Simulation summary

DFT-r2SCAN run on monoclinic indium zirconium telluride In2Zr3Te6 in C2/m, No. 12 finished: V/N = 31.7 Å^3/atom
r2SCAN+rVV10 run on orthorhombic yttrium gallium sulfide Y2GaS in Cmcm, No. 63, (101) face finished: surface energy = 1.09 J m-2
r2SCANh run on monoclinic Ag2MgGeSe4 in Pc, No. 7 (remark: without LO-TO splitting) finished: highest phonon wavenumber at q = 0 (without LO–TO splitting) = 295 cm-1
DFT-r2SCAN run on Sr3Nb5O15 in C2/m finished: bulk modulus K = 200 GPa
r2SCAN+rVV10 run on orthorhombic cesium zinc scandium telluride CsZnScTe3 in Cmcm, No. 63 finished: net magnetic moment μ = 0.00 μB/atom
DFT-PBEsol run on In3GeO6 in R-3 finished: e-ph-limited resistivity at 300 K, minimised over current direction = 18.75 μΩ cm, ρ_max/ρ_min over crystal directions = 1.08, electron-phonon resistivity at 77 K in the Ziman approximation = 1.24 μΩ cm, temperature coefficient of the phonon-limited resistivity at 300 K = 0.469 % per K, Drude relaxation time at 300 K = 21.4 fs, Drude plasma frequency ωp from PBEsol = 3.45 eV
DFT-r2SCAN run on monoclinic lanthanum osmium oxide La5Os2O12 in C2/m, No. 12 finished: enthalpy of formation = -2.88 eV atom⁻¹
DFT-r2SCAN run on CaPtCd in Pnma, (112) surface finished: work function = 3.60 eV
DFT-r2SCAN run on LaYIn6 in P4/mmm finished: enthalpy of formation = -0.56 eV atom⁻¹
HSE06, on the structure from r2SCAN+rVV10 run on Mg2Ga2Te2S3 in P-3m1 finished: optical dielectric constant ε∞ calculated with HSE06 = 6.29
DD-RSH-CAM with spin-orbit coupling run on In2Ga3As3S3 in Pmm2 finished: computed DD-RSH-CAM minimum direct gap minus fundamental gap = 0.00 eV
r2SCAN's bands fitted to HSE06's (with spin-orbit coupling) run on orthorhombic Bi2SeS2 in Pnma, No. 62, temperature: 600, bands: hse06, carriers: electrons, doping: 19 finished: Eg used (HSE06+SOC) = 1.16 eV